r2SCAN+rVV10 run on a shorted capacitor of polar (Pca21) ZrO2 (001) between Mo(110) electrodes, 8 cation planes thick, bcc Mo strained to fit the film, abrupt single-domain model, polarization counted from cubic fluorite, with 1/2 N added for each outermost cation at its top interface, polarized toward the top interface (remark: not checked against measurements) finished: out-of-plane zero-field polarization of the structure in the film's middle (counted from cubic fluorite) = 47.6 μC/cm², electric displacement field in the film's middle = 46.1 μC/cm², out-of-plane strain in the film's middle (relative to the bulk at the same in-plane lattice) = 0.1 %, mean out-of-plane polar cation-anion offset in the bulk = 0.29 Å
r2SCAN+rVV10 run on MFM capacitor at 0 V (ferroelectric: Pca21 Hf0.5Zr0.5O2 (111), both electrodes: Rh (111)), 6 cation planes thick, ordered alloy, fcc Rh strained to fit the film, abrupt single-domain model, polarization counted from cubic fluorite, with 1/2 O added and 1/2 H added for each outermost cation at its top interface, polarized toward the top interface (remark: not checked against measurements) finished: out-of-plane zero-field polarization of the structure in the film's middle (counted from cubic fluorite) = 36.8 μC/cm², electric displacement field in the film's middle = 38.1 μC/cm², out-of-plane strain in the film's middle (relative to the bulk at the same in-plane lattice) = -0.1 %, mean out-of-plane polar cation-anion offset in the bulk = 0.17 Å
r2SCAN+rVV10 run on a shorted capacitor of tetragonal (P4mm) PbZr0.5Ti0.5O3 (001) between Co-ended CoAl(001) electrodes, 17 cation planes thick, ending in PbO, ordered alloy, CsCl-type CoAl strained to fit the film, abrupt single-domain model (remark: not checked against measurements) finished: out-of-plane zero-field polarization of the structure in the film's middle = 80.2 μC/cm², out-of-plane strain in the film's middle (relative to the bulk at the same in-plane lattice) = -0.3 %, mean out-of-plane polar cation-anion offset in the bulk = 0.42 Å
r2SCAN+rVV10 run on short-circuited RhAl(001)/wz-Zn0.67Mg0.33O(0001)/RhAl(001) heterostructure with each electrode terminated by its Rh plane, 8-cation-plane alloy film, zigzag-chain minority-cation order, CsCl-type RhAl strained to match, abrupt contacts, single-domain state (remark: not checked against measurements; the electrode is strained by up to 5.8%) finished: out-of-plane zero-field polarization of the structure in the film's middle (counted from the layered hexagonal structure) = 83.3 μC/cm², electric displacement field in the film's middle = 83.7 μC/cm², out-of-plane strain in the film's middle (relative to the bulk at the same in-plane lattice) = 0.1 %
r2SCAN+rVV10 run on wurtzite Al0.67Sc0.33N(0001) film sandwiched between two Au(001) electrodes under short-circuit boundary conditions, 8 cation layers thick, ordered alloy with minority cations in zigzag chains, fcc Au strained to match the film, abrupt interfaces, single domain (remark: not checked against measurements) finished: out-of-plane zero-field polarization of the structure in the film's middle (counted from the layered hexagonal structure) = 101.3 μC/cm², electric displacement field in the film's middle = 99.6 μC/cm², out-of-plane strain in the film's middle (relative to the bulk at the same in-plane lattice) = -0.5 %, mean out-of-plane polar cation-anion offset in the bulk = 0.50 Å
r2SCAN+rVV10 run on (001) slab of HfO2 in the monoclinic P21/c phase between shorted Ir(110) capacitor plates, 8-cation-plane film at the polar phase's lattice, twofold axis a ∥ the polar phase's long axis, fcc Ir strained to fit the film, abrupt single-domain (remark: not checked against measurements) finished: out-of-plane zero-field polarization of the structure in the film's middle (counted from cubic fluorite) = 0.0 μC/cm², electric displacement field in the film's middle = 0.0 μC/cm², out-of-plane strain in the film's middle (relative to the bulk at the same in-plane lattice) = 0.2 %
r2SCAN+rVV10 run on a shorted capacitor of wurtzite Al0.86Sc0.14N (0001) between Ta-ended TaN(111) electrodes, 8 cation planes thick, ordered alloy with zigzag chains of the rarer cation, rock-salt TaN strained to fit the film, abrupt single-domain model (remark: not checked against measurements; an electrode reconstructed) finished: out-of-plane zero-field polarization of the structure in the film's middle (counted from the layered hexagonal structure) = 123.9 μC/cm², electric displacement field in the film's middle = 124.3 μC/cm², out-of-plane strain in the film's middle (relative to the bulk at the same in-plane lattice) = -0.1 %
r2SCAN+rVV10 run on ferroelectric o-phase (Pca21) ZrO2 (001) layer between two grounded Ti-terminated TiN (111) contacts, 8 cation planes thick, rock-salt TiN strained to fit the film, abrupt single-domain model, polarization counted from cubic fluorite, with 1/2 N added for each outermost cation at its top interface, polarized away from the top interface (remark: not checked against measurements; a band edge is near the Fermi level in r2SCAN+rVV10, so carriers may spill into the film) finished: out-of-plane zero-field polarization of the structure in the film's middle (counted from cubic fluorite) = 44.9 μC/cm², electric displacement field in the film's middle = 43.1 μC/cm²
r2SCAN+rVV10 run on short-circuited capacitor of tetragonal P4mm PbZr0.5Ti0.5O3(001) with TiC(001) electrodes, 17 cation planes thick, ending in PbO, ordered alloy, rock-salt TiC strained to fit the film, abrupt single-domain model (remark: not checked against measurements; the electrode is strained by up to 7.7%; a band edge is near the Fermi level in r2SCAN+rVV10, so carriers may spill into the film) finished: out-of-plane zero-field polarization of the structure in the film's middle = 74.5 μC/cm², electric displacement field in the film's middle = 72.2 μC/cm²